Within r2SCAN+rVV10, Ba3CaTe4 (Cmmm) is found to have an electron effective mass along b of 0.37 m₀, an electron effective mass along a of 0.44 m₀ and an effective mass of electrons along the crystallographic c axis of 0.44 m₀.

Y3CS2 (Immm) was studied in r2SCAN, where its electronic DOS at the Fermi energy equals 0.25 per eV per atom.

Within r2SCAN+rVV10 shifted to the HSE06 gap, Cs2ZrBr4F2 (C2/m, #12) is found to have a RI (long-wavelength limit) of 1.78, a high-frequency relative permittivity of 3.18, an index of refraction at 589 nm of 1.82, a zero-frequency electronic birefringence Δn(0) of 0.145, a birefringence (λ = 589 nm) of 0.174 and a reciprocal dispersive power of 26.

Within r2SCAN, La6Ir3P (P21/m, #11) is found to have a (ρλ)_max (worst transport axis) of 64.2 ×10⁻¹⁶ Ω m².